| compound | case | method | remark | ΔEB(Zn 2p) relative to the perfect crystal (initial state, mean of 4 atoms 3.2 Å from the defect centre) [eV] | average initial-state Zn 2p core-level shift (CLS, binding-energy scale) from pristine bulk for 3 atoms in the shell 3.3 Å from the defect center, lower in value of the shell's 2 environments [eV] | zinc 2p initial-state chemical shift in binding energy, referenced to the perfect lattice and averaged over the 2 atoms in the higher-valued of 2 distinct sets lying 3.3 Å from the centre of the defect [eV] | ΔEB(Zn 2p) relative to the perfect crystal (initial state, mean of 2 atoms 3.4 Å from the defect centre) [eV] |
|---|---|---|---|---|---|---|---|
| O1 Zn1 | zinc-site arsenic, charge +1 | r2SCAN meta-GGA | such values missed their lab check, which had only other elements | 0.85 | 0.27 | 0.84 | 0.66 |